DFT results

Crystal, Symmetry, System, Method, no-phonon line energy for electron trapping by the defect in charge state +1 [eV], Relaxation energy for electron capture in charge state +1 [eV], Average phonon energy for electron capture in charge state +1 [meV], Classical energy barrier to non-radiative electron capture by the defect in charge state +1 [eV], Luminescence peak if a centre of charge +1 captures an electron radiatively [eV], Photoluminescence linewidth at room temperature for recombination of a conduction-band electron with the defect in charge state +1 [eV]
yttrium aluminum nitride (YAl3N4), "Cm, No. 8", "Er substitutional on Y, an ordered alloy", hybrid DFT (HSE06), 3.29, 1.03, 56, 1.24, 2.26, 0.63